Computed values

r2SCAN on r2SCAN+rVV10 geometries gives a surface O atom (bonded to 2 Hf, and to Hf of the adsorbate; 0.5 Å below the adsorbate-free surface's top heavy atom) beside reacted HfCl4 (split into Cl3Hf (on Hf and O) and Cl (on Hf)) on clean a-HfO2 slab (surface concentration Γ = 0.84 nm⁻²) (remark: one small patch, and a learned potential made the glass; other products may be lower) a ground-state Bader charge of O of -1.28 e and a net Bader charge of the core-ionized oxygen atom, core-hole charge included of -0.78 e.
r2SCAN on r2SCAN+rVV10 geometries predicts that an O atom (in C2CoNO3; bonded to C; one of 2 alike) of the adsorbed product of the step Co(CO)3(NO) → Co(CO)2(NO)* + CO on (101)-oriented α-cristobalite SiO2 with a single-silanol surface concentration of 4.9 × 10¹⁴ cm⁻² (surface concentration Γ = 0.61 nm⁻²) (remark: the product may have lower forms) has a ground-state Bader charge of O of -1.14 e, a net Bader charge of the core-ionized oxygen atom, core-hole charge included of -0.66 e and an increase in the adsorbate's Bader electron population with the core hole (an overestimate of the charge transfer) of 0.10.
r2SCAN on r2SCAN+rVV10 geometries gives an O atom (bonded to Mo, and to La of the surface) of intact adsorbed MoO2Cl2 on hydroxylated hexagonal La2O3(0001) surface at a coverage of 10.0 OH nm⁻² (surface concentration Γ = 0.83 nm⁻²) (remark: one of several forms of this termination; the surface is metastable, as it has a lower form; partly dissociated, with a bond stretched by over 18%; a bond of the surface opens; a little less sure, as it converged slowly) a net Bader charge of the core-ionized oxygen atom, core-hole charge included of -0.63 e and an increase in the adsorbate's Bader electron population with the core hole (an overestimate of the charge transfer) of 0.31.